First-principles data

According to DFT (r2SCAN), Fr3NbF8 (I-42m, No. 121) has an energy above the convex hull of 0.0 meV/atom, a density of 6.21 g/cc and a formation energy E_f calculated with spin–orbit coupling (SOC) of -3.239 eV atom⁻¹.